1. TiNb5Mn6 (Immm, No. 71): r²SCAN elastic modulus c11 359 GPa, elastic modulus c12 115 GPa, elastic modulus c13 205 GPa, elastic modulus c22 449 GPa, elastic modulus c23 115 GPa, elastic modulus c33 358 GPa